Simulation summary

Sr4PbTe5 (I4/mmm) | r2SCAN shifted to the HSE06 gap with spin–orbit coupling | refractive index perpendicular to the c axis at 589 nm: 3.25 | refractive index at 589 nm for light polarized along c: 3.06